| crystal | space group | system | theory | computed electronic band gap [eV] |
|---|---|---|---|---|
| Ga2 La1 Sr1 | P2_1/m, No. 11 | - | HSE06 | 0.00 |
| Pt5In | - | (010) film, about 8 Å thick ({110} on the underlying cubic axes) | HISS | 0.00 |